{"formula": "HgZn4S4Se", "sg": "R3m", "case": "Ga substituting for Hg, 1 in 4", "xc": "r2SCAN+D4", "remark": "doubtful: the moment doesn't fit the electron count, so bands are partly filled on this k-mesh", "net spin moment of the cell [μB]": 0.778, "largest spin moment on one atom [μB]": 0.160}
{"formula": "CaMn2NAs", "sg": "Cmcm", "case": "neutral N vacancy, 30-atom cell", "xc": "HSE06", "remark": "doubtful", "net spin moment of the cell [μB]": 0.000, "largest spin moment on one atom [μB]": 4.346}
{"formula": "Sc₂PbZrO₆", "sg": "#146", "case": "neutral missing Sc atom (site 2 of 2), 70-atom simulation cell", "xc": "PBEsol", "net spin moment of the cell [μB]": 1, "largest spin moment on one atom [μB]": 0.185}
{"formula": "β-cristobalite silicon dioxide", "sg": "#122", "case": "neutral missing Si atom, 24-atom simulation cell", "xc": "r²SCAN", "net spin moment of the cell [μB]": 4, "largest spin moment on one atom [μB]": 0.741}
{"formula": "Mg₂FeTaO₆", "sg": "#146", "case": "Mn substitutional on Fe, 1 out of 4", "xc": "SOGGA", "remark": "not the ground state", "net spin moment of the cell [μB]": 18.94, "largest spin moment on one atom [μB]": 3.961}
{"formula": "rock-salt MnN", "sg": "Fm-3m", "case": "Bi substituting for Mn, 1 in 16", "xc": "PBEsol", "remark": "not the ground state; doubtful", "net spin moment of the cell [μB]": 42.49}
{"formula": "IrSF", "sg": "R3m", "case": "I substituting for S, 1 in 16", "xc": "r2SCAN+rVV10", "net spin moment of the cell [μB]": 1, "largest spin moment on one atom [μB]": 0.163}
{"formula": "zinc-blende ZnS", "case": "Pt substitutional on Zn, 1 out of 16", "xc": "MS0", "net spin moment of the cell [μB]": 2, "largest spin moment on one atom [μB]": 0.912}